Computed values

When a neutral As atom interacting with a neutral La atom in vacuum (state: lowest found, energy reference: free atoms) is calculated with scalar-relativistic CCSD(T) (remark: not checked against measurements), the interaction energy (0.9 Å apart) is 334.0 eV, the interaction energy (1 Å apart) is 217.9 eV, the interaction energy (1.1 Å apart) is 146.5 eV, the interaction energy (1.2 Å apart) is 99.55 eV, the interaction energy (1.3 Å apart) is 67.52 eV and the interaction energy (1.4 Å apart) is 45.24 eV.

We ran DFT (PBEsol) on perovskite SrTiO3 ((110) film at -1% biaxial strain, space group Cm, pseudocubic axes a ≤ b, single domain at 0 K and fixed strain) (remark: the same calculation in r2SCAN+rVV10 missed its lab check; functionals disagree over twofold along one direction; functionals disagree on whether it's polar; the cell is polar, so this may be a frozen ferroelectric's response; its symmetry isn't settled; omits the quantum motion that keeps real SrTiO3 non-polar) and found that its mean static permittivity is 740, its static permittivity normal to the film is 341, its static permittivity along a is 740, its static permittivity along b is 1030 and its static permittivity along c is 437.